Computed values

Task: estimate the LDA result for the (010) surface of AuGaSe2 (Pna21) (12.8 Å film).
Answer: calculated direct band gap 1.488 eV

Q: What does PBEsol give for the point defect V_Cu^{×} (next to 4 Cu, 1 Ni and 7 Pt) in orthorhombic Cu6NiPt5 (Immm) (supercell of 36 atoms)?
A: The D(E) averaged from about 0.4 eV below to about 0.4 eV above E_F is 1.257 states/eV per atom, the spin polarization near E_F is -4.07 %, the net μ_spin per cell is 0.664 Bohr magnetons and the max. atomic spin moment m_s is 0.175 Bohr magnetons.

Q: What does HSE06 give for the (100) surface of Cs2MgI4 (I4/mmm) (14.5 Å film)?
A: The calculated direct band gap is 3.727 eV.

Task: estimate the r²SCAN result for the point defect P_S (site 1 of 3) in hexagonal GaLa3MnS7 (P63) (substitution level 1/14) (remark: not the ground state).
Answer: calculated widest band gap in the vicinity of the Fermi level 0.967 eV and calculated HOMO-LUMO gap 0.000 eV

Task: estimate the HSE06 result for the (11-20) surface of BaTiH4 (R-3m) (8.6 Å film) (remark: doubtful: it includes the strain energy of another functional's geometry).
Answer: surface energy σ -0.24 J/m²

Task: estimate the r²SCAN result for a (0 0 1)-oriented surface of tetragonal AgTbTe2 (P-421m) (t_film = 9.4 Å) (remark: not the ground state).
Answer: max. atomic spin moment m_s 5.841 Bohr magnetons

Q: What does PBEsol give for S substituting for Sb (site 5 of 5) in InGa7As3Sb5 (Pm) (1 in 10)?
A: The calculated HOMO-LUMO gap is 0.000 eV.

Q: What does AM05 give for the point defect P_Ga^{×} (site 2 of 2) in tetragonal ordered In0.375Ga0.375Al0.25P (P-4) (supercell of 32 atoms)?
A: The calculated HOMO-LUMO gap is 0.000 eV.

Task: estimate the PBEsol result for the point defect Ag_Al (site 1 of 2) in rhombohedral tetraaluminium tricarbide (substitution level 1/16) (remark: doubtful: the moment doesn't fit the electron count, so bands are partly filled on this k-mesh).
Answer: net μ_spin per cell 0.623 Bohr magnetons and max. atomic spin moment m_s 0.113 Bohr magnetons

Q: What does PBEsol give for Br substituting for Se in a sheet of NbMoS3Se (1 in 6) (remark: doubtful)?
A: The work function is 5.61 eV.

Task: estimate the rVV10 result for TaS2 (R-3m).
Answer: D(E) averaged from about 0.4 eV below to about 0.4 eV above E_F 0.472 states/eV per atom, shear modulus (VRH average) 22.80 GPa, polycrystalline Young's modulus (Hill) 58.83 GPa, elastic constant C11 151.7 GPa, elastic constant C12 36.52 GPa and elastic constant C13 13.21 GPa

Q: What does r2SCAN+D3(BJ) give for a (1 0 0)-oriented surface of orthorhombic Al2BP3 (Imm2) (t_film = 7.2 Å)?
A: The surface energy σ is 1.14 J/m².

Q: What does PBEsol give for Mg3Te2Se (Immm)?
A: The calculated E_gap is 0.47 eV.

Task: estimate the N12 result for tetragonal As2Cu4Y (P42/mnm) (remark: doubtful: it includes the strain energy of another functional's geometry).
Answer: formation energy -0.50 eV per atom

Task: estimate the r2SCAN+rVV10 result for the point defect Mn_In (site 1 of 2) in bixbyite diindium trioxide (Ia-3) (substitution level 1/16).
Answer: calculated widest band gap in the vicinity of the Fermi level 1.385 eV and calculated HOMO-LUMO gap 0.186 eV
Measurements on undoped In2O3 (Ia-3) find a band gap of 2.6 eV.

Q: What does WC give for a (010) thin film of Al2Ru3Ti (thickness ≈ 13 Å, indexed as {110} in the underlying cubic cell, Ge substituted for the outermost Al)?
A: The D(E) averaged from about 0.2 eV below to about 0.2 eV above E_F is 0.540 states/eV per atom.

Task: estimate the HSE06 result for the point defect V_Mg^{×} in rhombohedral Au4Mg2SrY (R-3m) (supercell of 32 atoms).
Answer: D(E) averaged from about 0.4 eV below to about 0.4 eV above E_F 0.435 states/eV per atom

Task: estimate the r²SCAN result for the point defect V_O^{×} in cubic Ba2O6RuSc (Fm-3m) (relative to the pure elements, supercell of 30 atoms) (remark: not the ground state).
Answer: formation energy E_f 4.05 eV

Q: What does HSE06@PBE give for a (001) thin film of ordered Mg0.5Zn0.5O (t_film ≈ 12 Å, surface ∥ parent {110}_cubic)?
A: The calculated E_gap is 2.89 eV.

Task: estimate the r²SCAN result for orthorhombic C16Ca7Mg (Fmmm).
Answer: formation energy -0.11 eV per atom

Q: What does LDA give for a neutral Sn vacancy (site 6 of 6) in Sn6Ge9Si (Cm) (32-atom cell, from the pure elements) (remark: doubtful: it includes the strain energy of another functional's geometry)?
A: The formation energy E_f is 1.99 eV.

Q: What does BEEF-vdW give for the point defect W_Ca in infinite-layer CaCuO2 (12.5% W-doped)?
A: The D(E) averaged from about 0.4 eV below to about 0.4 eV above E_F is 0.312 states/eV per atom.

Task: estimate the HSE06 result for a (11-20)-oriented surface of hexagonal CoCuSn2 (P-6m2) (t_film = 8.0 Å).
Answer: calculated E_gap 0.00 eV

Q: What does LDA give for the point defect Ga_Cd (site 2 of 2) in tetragonal ordered Cd0.75Zn0.25S (P-4m2) (substitution level 1/12)?
A: The calculated widest band gap in the vicinity of the Fermi level is 0.989 eV and the calculated HOMO-LUMO gap is 0.000 eV.

Q: What does PBEsol give for trigonal Br6KNaTe (P312)?
A: The elastic constant C33 is 9.30 GPa, the elastic constant C44 is 4.64 GPa, the Poisson's ratio from the Hill-averaged bulk and shear moduli is 0.346, the longitudinal sound speed in the polycrystalline material is 2.000 km s⁻¹, the polycrystalline shear wave velocity is 0.971 km s⁻¹ and the Debye temperature (elastic) is 98.36 K.

Task: estimate the HSE06 result for a neutral O interstitial in Mg5Ta3N8 (R-3m) (32-atom cell, from the pure elements) (remark: doubtful: it includes the strain energy of another functional's geometry).
Answer: formation energy E_f 1.20 eV

Q: What does SevenNet-0 (machine-learned potential) give for the point defect V_Fe^{×} in tetragonal As2BaFeMn (I-4m2) (relative to the pure elements, supercell of 25 atoms)?
A: The formation energy E_f is 0.62 eV.

Task: estimate the HSE06 result for a (1 1 0)-oriented surface of tetragonal ordered Hf0.4Zr0.6N (I4/mmm) (t_film = 9.1 Å) (remark: doubtful: it includes the strain energy of another functional's geometry).
Answer: surface energy σ 1.64 J/m²

Task: estimate the r2SCAN+rVV10 result for a (11-20)-oriented surface of rhombohedral CoIrNi2Sc4 (R-3m) (t_film = 6.6 Å).
Answer: surface energy σ 1.91 J/m²

Q: What does r2SCAN+SOC give for a (1 1 0)-oriented surface of cubic Cu2PdPt (Fm-3m) (t_film = 8.4 Å)?
A: The surface energy σ is 1.71 J/m².

Q: What does PBEsol give for the point defect Ba_i^{×} in trigonal BaO8P2Sc (P-3m1) (supercell of 36 atoms)?
A: The D(E) averaged from about 0.4 eV below to about 0.4 eV above E_F is 0.497 states/eV per atom.

Q: What does r²SCAN give for a neutral Sn vacancy (site 2 of 3) in Sn3Si7 (Imm2) (30-atom cell)?
A: The average outward breathing displacement of the defect's nearest neighbours is -0.448 Å and the maximum atomic displacement in the host lattice is 0.575 Å.